Task: estimate the r2SCAN+rVV10 result for the reaction In-O + H2O → In-OH + H-O of one molecule with one In-O bond in InGaZnO$_4$ with an amorphous structure (at one 2.13 Å bond picked for a low transition state, with the attacked In bonded to 5 O, and the leaving O to 1 Ga and 2 In at angles of 94° and 120° to the bond, with the molecule beside it, before it reacts) (remark: a learned potential made the glass; other bonds change too).
Answer: In–O distance (attacked atom to leaving atom) 2.18 Å, separation between the In under attack and the incoming molecule's O 3.46 Å, distance between the O of the molecule and the transferred H 1.00 Å and distance d(O–H) between the leaving and transferred atoms 3.14 Å